Mg2CdHgTe4 in P3m1, (11-20) slab, 11.4 Å film by HSE06 -> surface energy per unit area 0.23 J m-2
Ta8W in I4/mmm, (100) slab, 4.9 Å film by PET-OMAD-S (machine-learned potential) -> surface energy per unit area 2.69 J m-2
Ti6GeSi2 in P-62m, (10-10) slab, 11.9 Å film by r2SCAN -> surface energy per unit area 2.48 J m-2
V3PtN in C2/m, (100) slab, 4.4 Å film by HSE03 (remark: doubtful: it includes the strain energy of another functional's geometry) -> surface energy per unit area 2.66 J m-2
SrPdNiGa5 in Imm2, (010) surface, 10.7 Å film by HSE06 (remark: doubtful: it includes the strain energy of another functional's geometry) -> surface energy per unit area 1.12 J m-2
Fe3CoNi in R3m, (11-20) slab, 3.7 Å film by r2SCAN (remark: not the ground state; doubtful: it includes the strain energy of another functional's geometry) -> surface energy per unit area 2.31 J m-2
Ba4SnP in P4/mmm, (101) slab, 18.2 Å film by r2SCAN+SOC (remark: doubtful: it includes the strain energy of another functional's geometry) -> surface energy per unit area 0.36 J m-2
La3ZnIn2 in P4/mmm, (110) surface, 5.3 Å film by r2SCAN -> surface energy per unit area 0.81 J m-2
NaGaSi in P63/mmc, (11-20) slab, 6.1 Å film by SevenNet-0 (machine-learned potential) -> surface energy per unit area 0.72 J m-2
BaPt2Al2 in I4/mmm, (100) surface, 8.5 Å film by WC (remark: doubtful: it includes the strain energy of another functional's geometry) -> surface energy per unit area 1.21 J m-2
IrSbP in P21/c, (001) slab, 11.5 Å film by PET-OMat-S (machine-learned potential) -> surface energy per unit area 1.16 J m-2
Au3In3Sn2 in Pmm2, (110) slab, 9.5 Å film by r2SCAN (remark: doubtful: it includes the strain energy of another functional's geometry) -> surface energy per unit area 0.37 J m-2
PtPd2Cu in Cmcm, (001) slab, 7.6 Å film by r2SCAN -> surface energy per unit area 1.79 J m-2
NiCu3 in Pmmn, (001) slab, 17.2 Å film by BEEF-vdW (remark: doubtful: it includes the strain energy of another functional's geometry) -> surface energy per unit area 1.43 J m-2
nickel monoboride (NiB) in I41/amd, (110) slab, 5.2 Å film by MACE-MPA-0 (machine-learned potential) -> surface energy per unit area 1.86 J m-2
Fe2Al in P-3m1, (0001) slab, 5.1 Å film by PBEsol -> surface energy per unit area 2.83 J m-2